- monoclinic LaPO$_4$, neutral La vacancy, 24-atom cell, from the pure elements: LDA (remark: doubtful: it includes the strain energy of another functional's geometry) E$_f$ 15.92 eV